r²SCAN run on AlTi2O5 (Cmcm), (100) surface finished: γ_surf = 1.1 J/m²
r²SCAN run on Sc2CdS4 thiospinel, (100) surface finished: γ_surf = 0.7 J/m²